Simulation summary

Task: estimate the r2SCAN+U result for TiO2 in P-31m.
Answer: bulk modulus K 236 GPa
In the lab, TiO2 (rutile, P42/mnm) shows a bulk modulus of 203 GPa (isothermal, pressure derivative assumed 4, static compression).

Task: estimate the r2SCAN result for SnSi<sub>2</sub>O<sub>6</sub> in #15.
Answer: bulk modulus K 109 GPa